Simulation summary

With r2SCAN+rVV10, we obtain for Fm-3m gold (111) deposited on R-3m thallium(I) oxide (0001), fit 2 (remark: this method failed a lab check: work of separation) a work of separation of 0.877 J/m².

With r2SCAN+rVV10, we obtain for Pnma molybdenum trioxide (100) deposited on R-3m Bi$_2$Te$_2$Se (0001) a work of separation of 0.262 J/m², a shortest distance across of 3.29 Å and an interface dipole of 1.71 eV.

With r2SCAN+rVV10, we obtain for P3$_1$12 V$_6$C$_5$ (10-12) deposited on Cmcm chromium monoboride (021) a work of separation of 5.52 J/m², a shortest distance across of 1.65 Å and a contact potential of 0.215 eV.

Calculations on Fm-3m NbN(100) on Fm-3m TaC(100) with r2SCAN+rVV10 yield a work of separation of 3.56 J/m², a shortest distance across of 2.20 Å and a contact potential of -0.361 eV.

Calculations on Cmce BaSiN$_2$ (010) deposited on P-3m1 SrMg$_2$Bi$_2$ (10-11) with r2SCAN+rVV10 yield a work of separation of 0.747 J/m², a shortest distance across of 2.15 Å and an interface dipole of -2.39 eV.

Calculations on R-3m KLaTe$_2$ (11-20) deposited on C2/c Bi$_2$Se$_3$O$_{10}$ (110) with r2SCAN+rVV10 yield a work of separation of 0.751 J/m², a shortest distance across of 2.40 Å and an interface dipole of -0.911 eV.

With r2SCAN+rVV10, we obtain for I4/mmm In(101) on P63/mmc Sr(0001) a work of separation of 1.48 J/m², a shortest distance across of 3.30 Å and a contact potential of 1.22 eV.

With r2SCAN+rVV10, we obtain for R-3 BaSnF6(01-12) on Fm-3m CaO(100), fit 2 a work of separation of 0.402 J/m², a shortest distance across of 2.24 Å and an interface dipole of 0.995 eV.

With r2SCAN+rVV10, we obtain for Fm-3m potassium hexafluorosilicate (110) deposited on Fm-3m barium oxide (100) a work of separation of 0.250 J/m², a shortest distance across of 2.81 Å and an interface dipole of 0.205 eV.

Calculations on Fd-3m TiW(100) [bcc (100)] on P4/nbm BaAl2Te4(100) with r2SCAN+rVV10 (remark: this method failed a lab check: work of separation) yield a work of separation of 1.05 J/m².

With r2SCAN+rVV10, we obtain for I4/mmm Th$_2$N$_2$Te (102) deposited on Fm-3m sodium chloride (100) a work of separation of 0.665 J/m², a shortest distance across of 2.42 Å and an interface dipole of 0.437 eV.

Calculations on I-42m copper cadmium germanium selenide (001) deposited on F-43m aluminum arsenide (110), fit 2 with r2SCAN+rVV10 yield a work of separation of 0.416 J/m², a shortest distance across of 2.37 Å and an interface dipole of 0.204 eV.

With r2SCAN+rVV10, we obtain for Fm-3m silver (100) deposited on Pm-3m strontium zirconate (100) (remark: this method failed a lab check: work of separation) a work of separation of 1.08 J/m².

Calculations on Fm-3m Co$_2$MnSi (110) deposited on C2/m Nb$_2$Se (100) with r2SCAN+rVV10 yield a work of separation of 2.61 J/m², a shortest distance across of 2.41 Å and a contact potential of 0.776 eV.

Calculations on P63/mcm Ta5N6(10-10) on Cmcm Ca3VN3(100) with r2SCAN+rVV10 (remark: this method failed a lab check: work of separation) yield a work of separation of 2.77 J/m².

Calculations on F-43m copper(I) iodide (110) deposited on F-43m indium phosphide (110) with r2SCAN+rVV10 yield a work of separation of 1.08 J/m², a shortest distance across of 2.19 Å and an interface dipole of -0.0701 eV.

With r2SCAN+rVV10, we obtain for P6$_3$mc indium nitride (11-20) deposited on I-42d silver aluminum selenide (101) a work of separation of 1.17 J/m², a shortest distance across of 1.84 Å and an interface dipole of -0.550 eV.

With r2SCAN+rVV10, we obtain for P6$_3$/mmc SrCuAs (10-10) deposited on I4/mmm barium peroxide (001) a work of separation of 0.494 J/m², a shortest distance across of 2.01 Å and an interface dipole of 0.814 eV.

With r2SCAN+rVV10, we obtain for Fm-3m Al(100) on Fm-3m MgS(100) (remark: this method failed a lab check: work of separation) a work of separation of 0.412 J/m².

With r2SCAN+rVV10, we obtain for P-3m1 hafnium diselenide (0001) deposited on Pmn2$_1$ silver thiophosphate (010) a work of separation of 0.282 J/m², a shortest distance across of 3.38 Å and an interface dipole of -0.273 eV.

With r2SCAN+rVV10, we obtain for Pm-3m MgAg (110) deposited on P4/mcc niobium tetratelluride (100) a work of separation of 0.979 J/m², a shortest distance across of 2.69 Å and a contact potential of -0.727 eV.

With r2SCAN+rVV10, we obtain for Fm-3m tantalum carbide (100) deposited on P4$_2$/mnm magnesium fluoride (110) (remark: this method failed a lab check: work of separation) a work of separation of 0.840 J/m².

Calculations on P63/mmc C(0001) on Fm-3m Rb2S(111) with r2SCAN+rVV10 (remark: this method failed a lab check: work of separation) yield a work of separation of 0.243 J/m².

Calculations on P-3m1 nickel ditelluride (0001) deposited on P4$_2$/mnm molybdenum dioxide (101) with r2SCAN+rVV10 yield a work of separation of 0.941 J/m² and a shortest distance across of 2.78 Å.

With r2SCAN+rVV10, we obtain for Pm-3m nickel monoaluminide (110) deposited on P4/mmm manganese aluminum (001) a work of separation of 3.24 J/m², a shortest distance across of 2.40 Å and a contact potential of 1.03 eV.

With r2SCAN+rVV10, we obtain for Fd-3m lanthanum zirconate (110) deposited on F-43m ErNiSb (110) a work of separation of 0.939 J/m², a shortest distance across of 1.98 Å and an interface dipole of -1.71 eV.

Calculations on P-3m1 Nd2O3(0001) on F-43m GaAs(111)B with r2SCAN+rVV10 yield a work of separation of 1.10 J/m², a shortest distance across of 1.81 Å and an interface dipole of -0.948 eV.

Calculations on Imma BaAg$_2$ (011) deposited on Cmcm CaAg (111) with r2SCAN+rVV10 yield a work of separation of 1.09 J/m², a shortest distance across of 2.77 Å and a contact potential of -0.877 eV.

With r2SCAN+rVV10, we obtain for Pm-3m Sr$_3$BiN (100) deposited on P4/nmm tungsten trioxide (001) a work of separation of 2.23 J/m², a shortest distance across of 2.04 Å and an interface dipole of -4.32 eV.

Calculations on P-3m1 CaCd2Sb2(0001) on P4mm BaTiO3(100) with r2SCAN+rVV10 yield a work of separation of 0.855 J/m², a shortest distance across of 2.37 Å and an interface dipole of 0.125 eV.

Calculations on I4/mmm zirconium trialuminide (001) deposited on P4/mmm manganese aluminum (001) with r2SCAN+rVV10 yield a work of separation of 4.38 J/m², a shortest distance across of 2.61 Å and a contact potential of 0.379 eV.

Calculations on P6$_3$/mmc titanium (0001) deposited on I4/mmm tungsten disilicide (110) with r2SCAN+rVV10 yield a work of separation of 4.89 J/m², a shortest distance across of 2.44 Å and a contact potential of 0.341 eV.